Computed values

gaseous Rh(CO)3(NO)⁻ (doublet, anion of: tricarbonyl(nitrosyl)rhodium) was studied in ωB97X-D3(BJ), where its maximum C-Rh-N angle equals 125 degrees.